HSE06 hybrid DFT gives the CaCu2As2 (100) surface (P4/nmm, #129) (6.2 Å thin film) a near-Fermi-level density of states (DOS, window half-width ≈ 0.2 eV) of 0.416 states/eV per atom.
r2SCAN meta-GGA gives the MnFeSi (10-10) surface (P-62m, #189) (21.8 Å thin film) a near-Fermi-level density of states (DOS, window half-width ≈ 0.2 eV) of 0.561 states/eV per atom, a spin polarisation of the electronic states near the Fermi level of -45.63 % and a max. atomic spin moment m_s of 3.689 μB.
HSEsol predicts that RhNi (I4_1/amd, #141) (remark: doubtful: a missing or small moment may come from starting with too little spin, or none) has a near-Fermi-level density of states (DOS, window half-width ≈ 0.2 eV) of 0.866 states/eV per atom.
DFT-LDA predicts that the Rh3Sn (10-10) surface (P6_3/mmc, #194) (14.5 Å thin film) (remark: doubtful) has a near-Fermi-level density of states (DOS, window half-width ≈ 0.2 eV) of 0.882 states/eV per atom.
r2SCAN meta-GGA gives a two-dimensional (2D) nanosheet of MoReSe4 (Cm, #8) (2 monolayers) (remark: doubtful: the average over energy may be far from the value at the Fermi level itself, and can even change the other way) a near-Fermi-level density of states (DOS, window half-width ≈ 0.2 eV) of 0.474 states/eV per atom.
r2SCAN+D3(BJ)-ATM predicts that the (110) surface of CaScHf2N4 (Imma) (9.1 Å film) has a near-Fermi-level density of states (DOS, window half-width ≈ 0.2 eV) of 0.141 states/eV per atom.
LDA (VWN) predicts that the B19 WIr (001) surface (Pmma, #51) (14.4 Å thin film) has a near-Fermi-level density of states (DOS, window half-width ≈ 0.2 eV) of 0.804 states/eV per atom.
HSE06 hybrid DFT gives the (100) surface of ScMnSi (P4/nmm) (5.6 Å film) a near-Fermi-level density of states (DOS, window half-width ≈ 0.2 eV) of 0.326 states/eV per atom, a spin polarisation of the electronic states near the Fermi level of -23.02 % and a max. atomic spin moment m_s of 3.692 μB.